DFT results

We ran r2SCAN+U+rVV10 on Br5 Cu1 Li1 Na2 (space group Cmc2_1, no. 36) and found that its minimum copper–bromine bond distance d_min is 2.44 angstrom, its minimum lithium–bromine bond distance d_min is 2.46 angstrom and its minimum sodium–bromine bond distance d_min is 2.92 angstrom.

We ran r²SCAN on Cr1 Si3 Ta4 (space group I4/mcm, no. 140) and found that its shortest Cr–Cr bond length is 2.46 angstrom, its shortest Si–Si bond length is 2.46 angstrom, its minimum chromium–silicon bond distance d_min is 2.53 angstrom and its minimum tantalum–silicon bond distance d_min is 2.61 angstrom.

When EuTa2O6 (space group Pnma) is calculated with r²SCAN, the minimum tantalum–oxygen bond distance d_min is 1.92 angstrom and the minimum europium–oxygen bond distance d_min is 2.51 angstrom.

When Ni3 Se2 Te4 (space group C2/m, no. 12) is calculated with r²SCAN, the minimum nickel–selenium bond distance d_min is 2.45 angstrom and the minimum nickel–tellurium bond distance d_min is 2.57 angstrom.